Simulation summary

With r²SCAN+rVV10, we obtain for orthorhombic MnNpSn₂S₅ (space group Cmc2₁) an average Bader charge of Mn of 1.21 e, an average Bader charge of Np of 2.01 e, an average Bader charge of Sn of 1.08 e and an average Bader charge of S of -1.07 e.

With r2SCAN, we obtain for orthorhombic La₂Zn₂O₅ (space group Pnma) an average Bader charge of La of 2.13 e, an average Bader charge of Zn of 1.27 e and an average Bader charge of O of -1.36 e.